- Zr$_{5}$NiPt$_{2}$ (P-4m2): HSE06 hybrid DFT (remark: doubtful: it includes the strain energy of another functional's geometry) excess enthalpy over a mechanical mixture of P-4m2 Zr$_{5}$Pt$_{3}$ and P-4m2 Zr$_{5}$Ni$_{3}$ -22.03 meV/atom
- Zr$_{5}$Ni$_{2}$Pt (P-4m2): EAM (force field) (remark: doubtful: the cell and its end members may not have kept one structure) excess enthalpy over a mechanical mixture of P-4m2 Zr$_{5}$Pt$_{3}$ and P-4m2 Zr$_{5}$Ni$_{3}$ -6.623 meV/atom